{"formula": "tetragonal LaVO₄", "sg": "I4₁/amd, No. 141", "case": "element: Li", "xc": "r²SCAN", "largest strain induced by full lithium uptake [%]": 1.9, "average lithium insertion voltage [V]": 1.26, "Li intercalation capacity [mAh/g]": 103}
{"formula": "Li₂NiMn₂TiO₈", "sg": "C2/m, No. 12", "xc": "r²SCAN+U", "largest strain induced by full lithium uptake [%]": 4.2}